First-principles data

Crystal; System; Theory; Remark; Result
F⁻ attack on a Ge(SiH3)(OH)2-SiH3 cluster representing SiGe with Ge–Si bond rupture in aqueous medium; extra explicit waters: 3, etchant: 1 M, mechanism: associative; ωB97M-V/SMD//B3LYP-D4; this method missed its lab check; "Gibbs energy of the reactant complex relative to the separated reactants (25 °C) 25.8 kJ/mol; Gibbs energy of the first transition state relative to the separated reactants (Ge-F forms, 25 °C) 46.5 kJ/mol; Gibbs energy of the first intermediate relative to the separated reactants (adduct, 25 °C) 36.8 kJ/mol; Gibbs energy of the second transition state relative to the separated reactants (Ge-Si breaks, 25 °C) 121.9 kJ/mol; Gibbs energy of the second intermediate relative to the separated reactants (with the bond broken and a new group on the center, 25 °C) 116.9 kJ/mol; Gibbs energy of the third transition state relative to the separated reactants (H transfer, 25 °C) 124.6 kJ/mol"
rupture of the silicon–oxygen bond of the low-k organosilicate model compound Si(CH3)2(OH)-OSi(OH)3 by H3PO4 in an aqueous medium; microsolvated by 3 additional H2O, c(etchant) = 1 mol/L, direct path without an adduct; ωB97M-V/C-PCM//B3LYP-D4; "this method missed its lab check; a structure keeps a stray imaginary mode"; Gibbs energy of the reactant complex relative to the separated reactants (25 °C) 1.0 kJ/mol
Si-O bond-breaking step in the wet etch of Si(OH)3-OGa(OH)2(H2O) (cluster model of Ga silicate) by aqueous F⁻; extra explicit waters: 3, etchant: 1 M, mechanism: associative; PBE0-D3(BJ)/SMD//B3LYP-D4; "this method missed its lab check; includes the metal's uptake of water; the metal may hold too few waters; forms with a further bridge, which can be much lower, were left out"; "Gibbs energy of the reactant complex relative to the separated reactants (25 °C) -22.1 kJ/mol; Gibbs energy of the first transition state relative to the separated reactants (Si-F forms, 25 °C) 53.9 kJ/mol; Gibbs energy of the intermediate relative to the separated reactants (adduct, 25 °C) 4.7 kJ/mol; Gibbs energy of the second transition state relative to the separated reactants (Si-O breaks, 25 °C) 12.1 kJ/mol; Gibbs energy of the product complex relative to the separated reactants (25 °C) -18.7 kJ/mol"
H3PO4-induced Nb–N bond rupture in the oxidized niobium nitride surface model NbO(OH)2-NHNbO(OH)2 under aqueous conditions; explicit solvation by 3 further H2O, 1 mol dm⁻³ etchant, mechanism in which the metal first coordinates the new ligand; PBE0-D3(BJ)/SMD//B3LYP-D4; "this method missed its lab check; includes the metal's uptake of water; the metal may hold too few waters; forms with a further bridge, which can be much lower, were left out"; "Gibbs energy of the reactant complex relative to the separated reactants (25 °C) -38.7 kJ/mol; Gibbs energy of the first transition state relative to the separated reactants (Nb-O forms, 25 °C) -20.7 kJ/mol; Gibbs energy of the first intermediate relative to the separated reactants (with the bond whole and a new group other than water on the metal, 25 °C) -32.8 kJ/mol; Gibbs energy of the second transition state relative to the separated reactants (H transfer, 25 °C) -34.6 kJ/mol; Gibbs energy of the second intermediate relative to the separated reactants (with the bond whole and a new group other than water on the metal, 25 °C) -82.5 kJ/mol; Gibbs energy of the third transition state relative to the separated reactants (Nb-O forms, 25 °C) -52.4 kJ/mol"
Ge–Si bond oxidation in GeHF2-SiH3 (SiGe model cluster) by aqueous HO2⁻; 3 additional explicit water molecules, 1 M etchant, stepwise oxidation; ωB97M-V/SMD//B3LYP-D4; this method missed its lab check; "Gibbs energy of the reactant complex relative to the separated reactants (25 °C) 11.2 kJ/mol; Gibbs energy of the first intermediate relative to the separated reactants (adduct, 25 °C) -28.3 kJ/mol; Gibbs energy of the second transition state relative to the separated reactants (Si-O forms, Ge-Si breaks and Ge-O breaks, 25 °C) 20.4 kJ/mol; Gibbs energy of the second intermediate relative to the separated reactants (with the bond broken and nothing in its place, 25 °C) -58.9 kJ/mol; Gibbs energy of the third transition state relative to the separated reactants (Ge-O forms and O-O breaks, 25 °C) -8.8 kJ/mol; Gibbs energy of the product complex relative to the separated reactants (25 °C) -509.6 kJ/mol"
aqueous cleavage of the Si-O bond of Si(OH)-O at a corner of the prism Si6O9, on the edge between its two triangles, whose other corners bear H (a cluster model of SiO2) by acid hydrolysis with H3O⁺; extra explicit waters: 3, etchant: 1 M, mechanism: associative; r²SCAN-D4/SMD//B3LYP-D4; "this method missed its lab check; probably too high, as the hydronium must stay beside the bond"; "Gibbs energy of the reactant complex relative to the separated reactants (25 °C) 30.7 kJ/mol; Gibbs energy of the first transition state relative to the separated reactants (Si-O forms, 25 °C) 77.3 kJ/mol; Gibbs energy of the first intermediate relative to the separated reactants (adduct, 25 °C) 74.0 kJ/mol; Gibbs energy of the second transition state relative to the separated reactants (H transfer, 25 °C) 94.9 kJ/mol; Gibbs energy of the second intermediate relative to the separated reactants (adduct, 25 °C) 97.6 kJ/mol; Gibbs energy of the product complex relative to the separated reactants (25 °C) 36.0 kJ/mol"
Si–Ge hydrolysis (cluster: SiH(GeH3)F-GeH3, model for: SiGe, reagent and solvent: water); associative pathway in pure water, 3 extra explicit H2O; r²SCAN-D4/SMD//B3LYP-D4; this method missed its lab check; "Gibbs energy of the reactant complex relative to the separated reactants (25 °C) 22.7 kJ/mol; Gibbs energy of the first intermediate relative to the separated reactants (adduct, 25 °C) 57.8 kJ/mol; Gibbs energy of the second transition state relative to the separated reactants (Si-Ge breaks, 25 °C) 68.7 kJ/mol; Gibbs energy of the second intermediate relative to the separated reactants (with the bond broken and a new group on the center, 25 °C) 58.3 kJ/mol; Gibbs energy of the product complex relative to the separated reactants (25 °C) -69.5 kJ/mol"
Si–O bond-breaking reaction of SiH(SiH3)2-OH (a cluster representing silicon) with HF in water; extra explicit waters: 3, etchant: 1 M, mechanism: associative; LC-ωPBE-D3(BJ)/SMD//B3LYP-D4; this method missed its lab check; "Gibbs energy of the reactant complex relative to the separated reactants (25 °C) 20.6 kJ/mol; Gibbs energy of the intermediate relative to the separated reactants (adduct, 25 °C) 60.2 kJ/mol; Gibbs energy of the product complex relative to the separated reactants (25 °C) 11.3 kJ/mol"
Ge–Ge bond-breaking reaction of NH4⁺/HF2⁻ with GeH2(GeH3)-GeH3, a cluster model for germanium, in water; microsolvated by 3 additional H2O, c(preassociated etchant) = 1 mol/L, direct path without an adduct; PBE0-D3(BJ)/SMD//B3LYP-D4; this method missed its lab check; "Gibbs energy of the reactant complex relative to the separated reactants (25 °C) 25.9 kJ/mol; Gibbs energy of the first intermediate relative to the separated reactants (with the bond broken and a new group on the center, 25 °C) 150.4 kJ/mol; Gibbs energy of the second intermediate relative to the separated reactants (with the bond broken and a new group on the center, 25 °C) 158.3 kJ/mol; Gibbs energy of the product complex relative to the separated reactants (25 °C) 50.0 kJ/mol"
aqueous scission of the silicon–oxygen bond in SiF3-OSi(OSiH3)3 (a molecular model for SiO2) by HF in the presence of H3O⁺; 3 additional explicit water molecules, 1 M preassociated etchant, associative pathway; ωB97M-V/SMD//B3LYP-D4; this method missed its lab check; "Gibbs energy of the reactant complex relative to the separated reactants (25 °C) 34.1 kJ/mol; Gibbs energy of the first transition state relative to the separated reactants (Si-F forms and H transfer, 25 °C) 46.9 kJ/mol; Gibbs energy of the first intermediate relative to the separated reactants (adduct, 25 °C) 25.8 kJ/mol; Gibbs energy of the second transition state relative to the separated reactants (Si-O forms, 25 °C) 39.3 kJ/mol; Gibbs energy of the second intermediate relative to the separated reactants (adduct, 25 °C) 29.2 kJ/mol; Gibbs energy of the third intermediate relative to the separated reactants (adduct, 25 °C) 17.5 kJ/mol"
HF attack on SiF3-H with Si–H cleavage in water; extra explicit waters: 3, etchant: 1 M, mechanism: associative; r²SCAN-D4/SMD//B3LYP-D4; this method missed its lab check; "Gibbs energy of the reactant complex relative to the separated reactants (25 °C) 29.5 kJ/mol; Gibbs energy of the first intermediate relative to the separated reactants (adduct, 25 °C) -4.8 kJ/mol; Gibbs energy of the second transition state relative to the separated reactants (Si-O forms, 25 °C) 22.9 kJ/mol; Gibbs energy of the second intermediate relative to the separated reactants (adduct, 25 °C) 15.8 kJ/mol; Gibbs energy of the third transition state relative to the separated reactants (Si-H breaks and H transfer, 25 °C) 29.4 kJ/mol; Gibbs energy of the product complex relative to the separated reactants (25 °C) -92.2 kJ/mol"
the aqueous cleavage of the Si-O bond of Si(OSiH3)(OH)F-OSiH3 (a cluster model of SiO2) by HF; 3 further explicit waters, etchant at 1 mol/L, associative path; r²SCAN-D4/SMD//B3LYP-D4; this method missed its lab check; "Gibbs energy of the reactant complex relative to the separated reactants (25 °C) 17.1 kJ/mol; Gibbs energy of the first transition state relative to the separated reactants (Si-F forms and 2 H transfers, 25 °C) 38.2 kJ/mol; Gibbs energy of the first intermediate relative to the separated reactants (adduct, 25 °C) 15.8 kJ/mol; Gibbs energy of the second transition state relative to the separated reactants (H transfer, 25 °C) 28.6 kJ/mol; Gibbs energy of the second intermediate relative to the separated reactants (adduct, 25 °C) 33.5 kJ/mol; Gibbs energy of the third transition state relative to the separated reactants (Si-O breaks, 25 °C) 40.9 kJ/mol"
the aqueous cleavage of the Sn-N bond of Sn(OH)3-NHSn(OH)3 (a cluster model of the oxidised surface of a nitride of Sn) by OH⁻; 3 further explicit waters, etchant at 1 mol/L, hydrolysis; PBE0-D3(BJ)/SMD//B3LYP-D4; "this method missed its lab check; includes the metal's uptake of water; the metal may hold too few waters; forms with a further bridge, which can be much lower, were left out"; "Gibbs energy of the reactant complex relative to the separated reactants (25 °C) -121.3 kJ/mol; Gibbs energy of the transition state relative to the separated reactants (Sn-N breaks, 25 °C) -70.7 kJ/mol; Gibbs energy of the product complex relative to the separated reactants (25 °C) -120.8 kJ/mol"
HF2⁻-induced cleavage in water of the Ge–Si bond in a Ge(OSiH3)3-SiH3 cluster representing SiGe below its native oxide layer; extra explicit waters: 3, etchant: 1 M, mechanism: associative; r²SCAN-D4/SMD//B3LYP-D4; this method missed its lab check; "Gibbs energy of the reactant complex relative to the separated reactants (25 °C) 24.5 kJ/mol; Gibbs energy of the first transition state relative to the separated reactants (Ge-F forms and 2 H transfers, 25 °C) 30.4 kJ/mol; Gibbs energy of the first intermediate relative to the separated reactants (adduct, 25 °C) 13.2 kJ/mol; Gibbs energy of the second transition state relative to the separated reactants (Ge-F forms and H transfer, 25 °C) 54.2 kJ/mol; Gibbs energy of the second intermediate relative to the separated reactants (adduct, 25 °C) 45.1 kJ/mol; Gibbs energy of the third transition state relative to the separated reactants (Ge-Si breaks and H transfer, 25 °C) 143.7 kJ/mol"
the aqueous cleavage of the Si-O bond of Si(OH)3-OSiH3 (a cluster model of SiO2) by H2SO4; 3 further explicit waters, etchant at 1 mol/L, its parts already together, associative path; LC-ωPBE-D3(BJ)/SMD//B3LYP-D4; this method missed its lab check; "Gibbs energy of the reactant complex relative to the separated reactants (25 °C) 12.9 kJ/mol; Gibbs energy of the intermediate relative to the separated reactants (adduct, 25 °C) 62.6 kJ/mol; Gibbs energy of the second transition state relative to the separated reactants (Si-O breaks, 25 °C) 69.9 kJ/mol; Gibbs energy of the product complex relative to the separated reactants (25 °C) 38.5 kJ/mol"
Ga–N bond cleavage in Ga(OH)2(H2O)-NHGa(OH)2(H2O) (a cluster model of GaN) by H3PO4 in aqueous solution; explicit solvation by 3 further H2O, 1 mol dm⁻³ etchant, mechanism in which the metal first coordinates the new ligand; r²SCAN-D4/SMD//B3LYP-D4; "this method missed its lab check; includes the metal's uptake of water; the metal may hold too few waters; forms with a further bridge, which can be much lower, were left out"; "Gibbs energy of the reactant complex relative to the separated reactants (25 °C) -32.1 kJ/mol; Gibbs energy of the intermediate relative to the separated reactants (with the bond whole and a new group other than water on the metal, 25 °C) -60.6 kJ/mol; Gibbs energy of the second transition state relative to the separated reactants (Ga-N breaks and H transfer, 25 °C) 7.5 kJ/mol; Gibbs energy of the product complex relative to the separated reactants (25 °C) -70.1 kJ/mol"
aqueous cleavage of the Si-O bond of Si(OH)3-OH by HF with HCl; 3 additional explicit water molecules, 1 M preassociated etchant, associative pathway; DLPNO-CCSD(T)/CBS//B3LYP-D4 plus ωB97M-V/SMD solvation; this method missed its lab check; "Gibbs energy of the reactant complex relative to the separated reactants (25 °C) 12.0 kJ/mol; Gibbs energy of the first transition state relative to the separated reactants (Si-F forms and H transfer, 25 °C) 59.9 kJ/mol; Gibbs energy of the first intermediate relative to the separated reactants (adduct, 25 °C) 32.6 kJ/mol; Gibbs energy of the second transition state relative to the separated reactants (2 H transfers, 25 °C) 43.4 kJ/mol; Gibbs energy of the second intermediate relative to the separated reactants (adduct, 25 °C) 11.5 kJ/mol; Gibbs energy of the third intermediate relative to the separated reactants (adduct, 25 °C) 8.2 kJ/mol"
attack of F⁻(aq) that cleaves the Sn–O linkage in Sn(OH)3–OSi(OH)3 (a molecular model of tin silicate); explicit solvation by 3 further H2O, 1 mol dm⁻³ etchant, mechanism in which the metal first coordinates the new ligand; PBE0-D3(BJ)/SMD//B3LYP-D4; "this method missed its lab check; includes the metal's uptake of water; the metal may hold too few waters; forms with a further bridge, which can be much lower, were left out"; "Gibbs energy of the reactant complex relative to the separated reactants (25 °C) -27.1 kJ/mol; Gibbs energy of the first transition state relative to the separated reactants (Sn-F forms, 25 °C) -8.5 kJ/mol; Gibbs energy of the first intermediate relative to the separated reactants (with the bond whole and a new group other than water on the metal, 25 °C) -57.6 kJ/mol; Gibbs energy of the second transition state relative to the separated reactants (2 H transfers, 25 °C) -31.8 kJ/mol; Gibbs energy of the second intermediate relative to the separated reactants (with the bond whole and a new group other than water on the metal, 25 °C) -43.1 kJ/mol; Gibbs energy of the third transition state relative to the separated reactants (Sn-O breaks, 25 °C) -28.4 kJ/mol"
Si-Si cleavage reaction between F⁻(aq) and the SiH(SiH3)2-SiH3 cluster model of silicon; microsolvated by 3 additional H2O, c(etchant) = 1 mol/L, direct path without an adduct; DLPNO-CCSD(T)/CBS//B3LYP-D4 plus ωB97M-V/SMD solvation; this method missed its lab check; "Gibbs energy of the reactant complex relative to the separated reactants (25 °C) 35.1 kJ/mol; Gibbs energy of the first transition state relative to the separated reactants (Si-F forms, Si-O forms and Si-Si breaks, 25 °C) 127.6 kJ/mol; Gibbs energy of the intermediate relative to the separated reactants (with the bond broken and a new group on the center, 25 °C) 124.7 kJ/mol; Gibbs energy of the second transition state relative to the separated reactants (H transfer, 25 °C) 128.5 kJ/mol; Gibbs energy of the product complex relative to the separated reactants (25 °C) -0.3 kJ/mol"
hydrolysis of the Si-H bond of Si(GeH3)2(OH)-H (SiGe cluster model) in water; associative pathway in pure water, 3 extra explicit H2O; LC-ωPBE-D3(BJ)/SMD//B3LYP-D4; this method missed its lab check; "Gibbs energy of the reactant complex relative to the separated reactants (25 °C) 9.2 kJ/mol; Gibbs energy of the intermediate relative to the separated reactants (adduct, 25 °C) 96.5 kJ/mol; Gibbs energy of the second transition state relative to the separated reactants (Si-H breaks and H transfer, 25 °C) 103.1 kJ/mol; Gibbs energy of the product complex relative to the separated reactants (25 °C) -60.2 kJ/mol"
hydrolysis of the Ge-Ge bond in Ge(GeH3)3-GeH3 (a cluster model of germanium) in aqueous solution; +3 explicit H2O, pure H2O, direct, no adduct; ωB97M-V/SMD//B3LYP-D4; this method missed its lab check; "Gibbs energy of the reactant complex relative to the separated reactants (25 °C) 19.4 kJ/mol; Gibbs energy of the first intermediate relative to the separated reactants (with the bond broken and a new group on the center, 25 °C) 166.7 kJ/mol; Gibbs energy of the second intermediate relative to the separated reactants (with the bond broken and a new group on the center, 25 °C) 163.4 kJ/mol; Gibbs energy of the product complex relative to the separated reactants (25 °C) 46.2 kJ/mol"
H3O⁺-assisted Si–O bond scission of SiH3-OH by aqueous HF; 3 additional explicit water molecules, 1 M preassociated etchant, associative pathway; r²SCAN-D4/SMD//B3LYP-D4; this method missed its lab check; "Gibbs energy of the reactant complex relative to the separated reactants (25 °C) 22.5 kJ/mol; Gibbs energy of the first transition state relative to the separated reactants (Si-F forms and 3 H transfers, 25 °C) 44.3 kJ/mol; Gibbs energy of the intermediate relative to the separated reactants (adduct, 25 °C) 13.6 kJ/mol; Gibbs energy of the second transition state relative to the separated reactants (Si-O breaks and H transfer, 25 °C) 11.3 kJ/mol; Gibbs energy of the product complex relative to the separated reactants (25 °C) 7.6 kJ/mol"
the aqueous cleavage of the Si-Br bond of SiH3-Br by water; 3 further explicit waters, in pure water, associative path; r²SCAN-D4/SMD//B3LYP-D4; this method missed its lab check; "Gibbs energy of the reactant complex relative to the separated reactants (25 °C) 20.6 kJ/mol; Gibbs energy of the intermediate relative to the separated reactants (adduct, 25 °C) 3.0 kJ/mol; Gibbs energy of the second transition state relative to the separated reactants (Si-Br breaks and H transfer, 25 °C) 5.5 kJ/mol; Gibbs energy of the product complex relative to the separated reactants (25 °C) -30.6 kJ/mol"
aqueous cleavage of the Si-H bond of Si(OH)-H on an edge of a ten-atom cage cut from silicon and capped with H, as on a (100) face (a cluster model of silicon) by HF; extra explicit waters: 3, etchant: 1 M, mechanism: associative; r²SCAN-D4/SMD//B3LYP-D4; this method missed its lab check; "Gibbs energy of the reactant complex relative to the separated reactants (25 °C) 12.7 kJ/mol; Gibbs energy of the first transition state relative to the separated reactants (Si-F forms and 2 H transfers, 25 °C) 46.1 kJ/mol; Gibbs energy of the intermediate relative to the separated reactants (adduct, 25 °C) 45.9 kJ/mol; Gibbs energy of the second transition state relative to the separated reactants (Si-H breaks and H transfer, 25 °C) 49.9 kJ/mol; Gibbs energy of the product complex relative to the separated reactants (25 °C) -72.7 kJ/mol"
reaction Si(OH)3-SiH3 + HF2⁻ (Si-Si cleavage, aqueous, Si cluster model); no further explicit waters, etchant at 1 mol/L, associative path; PBE0-D3(BJ)/SMD//B3LYP-D4; "this method missed its lab check; with so few waters the separated reactants lie too high, so the etchant seems too reactive"; "Gibbs energy of the reactant complex relative to the separated reactants (25 °C) -7.7 kJ/mol; Gibbs energy of the first transition state relative to the separated reactants (Si-F forms, 25 °C) 32.7 kJ/mol; Gibbs energy of the intermediate relative to the separated reactants (adduct, 25 °C) 16.8 kJ/mol; Gibbs energy of the second transition state relative to the separated reactants (Si-Si breaks and 2 H transfers, 25 °C) 43.0 kJ/mol; Gibbs energy of the product complex relative to the separated reactants (25 °C) -85.7 kJ/mol"
the aqueous cleavage of the Si-N bond of SiF3-NHSi(OH)3 (a cluster model of silicon nitride) by HF2⁻; 3 further explicit waters, etchant at 1 mol/L, associative path; ωB97M-V/C-PCM//B3LYP-D4; this method missed its lab check; "Gibbs energy of the reactant complex relative to the separated reactants (25 °C) 9.1 kJ/mol; Gibbs energy of the first intermediate relative to the separated reactants (adduct, 25 °C) -23.6 kJ/mol; Gibbs energy of the second transition state relative to the separated reactants (H transfer, 25 °C) 6.1 kJ/mol; Gibbs energy of the second intermediate relative to the separated reactants (adduct, 25 °C) -21.1 kJ/mol; Gibbs energy of the third transition state relative to the separated reactants (Si-O forms, 25 °C) -10.2 kJ/mol; Gibbs energy of the third intermediate relative to the separated reactants (adduct, 25 °C) -59.5 kJ/mol"
Si–Si bond oxidation in Si(SiH3)2(OH)-SiH3 (Si cluster model) by aqueous HO2⁻; 4 additional explicit water molecules, 1 M etchant, stepwise oxidation; r²SCAN-D4/SMD//B3LYP-D4; this method missed its lab check; "Gibbs energy of the reactant complex relative to the separated reactants (25 °C) -21.0 kJ/mol; Gibbs energy of the first transition state relative to the separated reactants (Si-O forms, 25 °C) 18.8 kJ/mol; Gibbs energy of the intermediate relative to the separated reactants (adduct, 25 °C) -3.1 kJ/mol; Gibbs energy of the second transition state relative to the separated reactants (Si-O forms, Si-Si breaks, O-O breaks and H transfer, 25 °C) -10.6 kJ/mol; Gibbs energy of the product complex relative to the separated reactants (25 °C) -520.7 kJ/mol"
hydrolysis of the Si–H bond of the silicon cluster model SiH(SiH3)2-H in water; +2 explicit H2O, pure H2O, direct, no adduct; ωB97M-V/C-PCM//B3LYP-D4; this method missed its lab check; "Gibbs energy of the reactant complex relative to the separated reactants (25 °C) 32.2 kJ/mol; Gibbs energy of the transition state relative to the separated reactants (Si-O forms, Si-H breaks and 3 H transfers, 25 °C) 151.7 kJ/mol; Gibbs energy of the product complex relative to the separated reactants (25 °C) -26.6 kJ/mol"
SiH-NH + HF2⁻ reaction (aq, Si–N cleavage, corner site of the Si4(NH)6 cage model of silicon nitride, other corners bearing H); extra explicit waters: 3, etchant: 1 M, mechanism: associative; ωB97M-V/C-PCM//B3LYP-D4; this method missed its lab check; "Gibbs energy of the reactant complex relative to the separated reactants (25 °C) 47.0 kJ/mol; Gibbs energy of the first transition state relative to the separated reactants (Si-F forms, 25 °C) 52.5 kJ/mol; Gibbs energy of the intermediate relative to the separated reactants (adduct, 25 °C) -19.3 kJ/mol; Gibbs energy of the product complex relative to the separated reactants (25 °C) -77.6 kJ/mol"
the aqueous oxidation of the Ge-H bond of GeH(GeH3)2-H (a cluster model of germanium) by H2O2 with NH3; 3 further explicit waters, etchant at 1 mol/L, its parts already together, one-step oxidation; r²SCAN-D4/SMD//B3LYP-D4; this method missed its lab check; "Gibbs energy of the reactant complex relative to the separated reactants (25 °C) 24.0 kJ/mol; Gibbs energy of the transition state relative to the separated reactants (Ge-O forms, H-O forms, Ge-H breaks, O-O breaks and H transfer, 25 °C) 91.6 kJ/mol; Gibbs energy of the product complex relative to the separated reactants (25 °C) -329.6 kJ/mol"
the aqueous oxidation of the Ge-Si bond of GeH2(SiH3)-SiH3 (a cluster model of SiGe) by H2O2 with NH3; 3 further explicit waters, etchant at 1 mol/L, its parts already together, multistep oxidation; r²SCAN-D4/SMD//B3LYP-D4; this method missed its lab check; "Gibbs energy of the reactant complex relative to the separated reactants (25 °C) 29.3 kJ/mol; Gibbs energy of the first transition state relative to the separated reactants (Si-O forms, 25 °C) 52.9 kJ/mol; Gibbs energy of the first intermediate relative to the separated reactants (with the bond whole, 25 °C) 42.3 kJ/mol; Gibbs energy of the second transition state relative to the separated reactants (Ge-Si breaks, 25 °C) 65.7 kJ/mol; Gibbs energy of the second intermediate relative to the separated reactants (with the bond broken and nothing in its place, 25 °C) 51.8 kJ/mol; Gibbs energy of the product complex relative to the separated reactants (25 °C) -388.4 kJ/mol"
Al–N bond-breaking step in the wet etching of AlN (modeled by the Al(OH)2(H2O)-NHAl(OH)2(H2O) cluster) by aqueous HO2⁻ with retention of the etchant's O–O bond; explicit solvation by 3 further H2O, 1 mol dm⁻³ etchant, mechanism in which the metal first coordinates the new ligand; PBE0-D3(BJ)/SMD//B3LYP-D4; "this method missed its lab check; includes the metal's uptake of water; the metal may hold too few waters; forms with a further bridge, which can be much lower, were left out"; "Gibbs energy of the reactant complex relative to the separated reactants (25 °C) -57.6 kJ/mol; Gibbs energy of the first transition state relative to the separated reactants (Al-O forms and 2 H transfers, 25 °C) -5.7 kJ/mol; Gibbs energy of the intermediate relative to the separated reactants (with the bond whole and a new group other than water on the metal, 25 °C) -45.1 kJ/mol; Gibbs energy of the second transition state relative to the separated reactants (Al-N breaks, 25 °C) 13.1 kJ/mol; Gibbs energy of the product complex relative to the separated reactants (25 °C) -77.3 kJ/mol"